First-principles data

According to r²SCAN+rVV10, Ti5Te6 (titanium telluride) (space group No. 12) (remark: the magnetic order is undecided) has a site magnetic moment (max.) of 1.19 Bohr magnetons, a volume magnetization μ_0M of 0.03 T, a spin polarization ratio at the Fermi energy (absolute value) of 24 % and a magnetic energy difference ΔE = E_other − E_FM (lowest-energy other order) of -29 meV per magnetic atom.
According to r²SCAN, CuBO3 (space group No. 167) has a site magnetic moment (max.) of 0.97 Bohr magnetons, a volume magnetization μ_0M of 0.00 T and a magnetic energy difference ΔE = E_other − E_FM (lowest-energy other order) of -168 meV per magnetic atom.
At the HSE06 level, Cs4MnAs2S8 (space group No. 2) shows a site magnetic moment (max.) of 4.48 Bohr magnetons, a volume magnetization μ_0M of 0.00 T and a magnetic energy difference ΔE = E_other − E_FM (lowest-energy other order) of -4 meV per magnetic atom.
At the r²SCAN level, Ni6Pd8In intermetallic (space group No. 147) (remark: the magnetic order is undecided) shows a site magnetic moment (max.) of 0.87 Bohr magnetons, a volume magnetization μ_0M of 0.30 T, a spin polarization ratio at the Fermi energy (absolute value) of 47 % and a magnetic energy difference ΔE = E_other − E_FM (lowest-energy other order) of 1 meV per magnetic atom.
According to r²SCAN, Na3FeSc2Ir2O9 (space group No. 187) has a site magnetic moment (max.) of 3.60 Bohr magnetons, a volume magnetization μ_0M of 0.00 T and a magnetic energy difference ΔE = E_other − E_FM (lowest-energy other order) of -328.4 meV per magnetic atom.
According to r²SCAN, Ti4Mn2C5As (space group P63/mmc) has a site magnetic moment (max.) of 2.33 Bohr magnetons, a volume magnetization μ_0M of 0.00 T, a spin polarization ratio at the Fermi energy (absolute value) of 0.00 % and a magnetic energy difference ΔE = E_other − E_FM (lowest-energy other order) of -26.7 meV per magnetic atom.
According to r²SCAN, Fe3Co4 intermetallic (space group No. 146) has a site magnetic moment (max.) of 2.87 Bohr magnetons, a volume magnetization μ_0M of 2.27 T, a spin polarization ratio at the Fermi energy (absolute value) of 66 % and a magnetic energy difference ΔE = E_other − E_FM (lowest-energy other order) of 204 meV per magnetic atom.
According to r²SCAN+U, CoSO4 (space group No. 63) has a site magnetic moment (max.) of 2.62 Bohr magnetons, a volume magnetization μ_0M of 0.00 T and a magnetic energy difference ΔE = E_other − E_FM (lowest-energy other order) of -7 meV per magnetic atom. In the lab, it shows an ordered moment of 3.3 μB (CrVO4 type, for Co).
According to r²SCAN+rVV10, Cr2Se2S (space group No. 15) has a site magnetic moment (max.) of 2.84 Bohr magnetons, a volume magnetization μ_0M of 0.74 T and a magnetic energy difference ΔE = E_other − E_FM (lowest-energy other order) of 25 meV per magnetic atom.
According to r²SCAN+U, MnInO2(BO3) (space group No. 100) (remark: the magnetic order is undecided) has a site magnetic moment (max.) of 2.45 Bohr magnetons, a volume magnetization μ_0M of 0.38 T, a spin polarization ratio at the Fermi energy (absolute value) of 100 % and a magnetic energy difference ΔE = E_other − E_FM (lowest-energy other order) of 2 meV per magnetic atom.
According to r²SCAN+rVV10, MoTcBr7 (molybdenum technetium bromide) (space group No. 1) has a site magnetic moment (max.) of 1.98 Bohr magnetons, a volume magnetization μ_0M of 0.00 T and a magnetic energy difference ΔE = E_other − E_FM (lowest-energy other order) of -74 meV per magnetic atom.
At the r²SCAN level, Mn3MoO6 (manganese molybdenum oxide) (space group No. 148) shows a site magnetic moment (max.) of 3.94 Bohr magnetons, a volume magnetization μ_0M of 0.00 T and a magnetic energy difference ΔE = E_other − E_FM (lowest-energy other order) of -32 meV per magnetic atom.
At the r²SCAN level, SrMn2Co2Al2Ge2 (space group P4mm) (remark: the magnetic order is undecided) shows a site magnetic moment (max.) of 3.45 Bohr magnetons, a volume magnetization μ_0M of 0.00 T, a spin polarization ratio at the Fermi energy (absolute value) of 0.00 % and a magnetic energy difference ΔE = E_other − E_FM (lowest-energy other order) of -65 meV per magnetic atom.
At the r²SCAN+rVV10 level, NiAl2(P2S6)S2 (space group No. 12) shows a site magnetic moment (max.) of 1.41 Bohr magnetons, a volume magnetization μ_0M of 0.00 T and a magnetic energy difference ΔE = E_other − E_FM (lowest-energy other order) of -28 meV per magnetic atom.
At the r²SCAN+U+rVV10 level, BiNi2AlO6 (bismuth nickel aluminum oxide) (space group No. 29) shows a site magnetic moment (max.) of 1.28 Bohr magnetons, a volume magnetization μ_0M of 0.23 T and a magnetic energy difference ΔE = E_other − E_FM (lowest-energy other order) of 2.8 meV per magnetic atom.
At the r²SCAN+U level, Mg4Ni2RuO8 (space group Pmmn) (remark: the magnetic order is undecided) shows a site magnetic moment (max.) of 1.69 Bohr magnetons, a volume magnetization μ_0M of 0.16 T and a magnetic energy difference ΔE = E_other − E_FM (lowest-energy other order) of -26 meV per magnetic atom.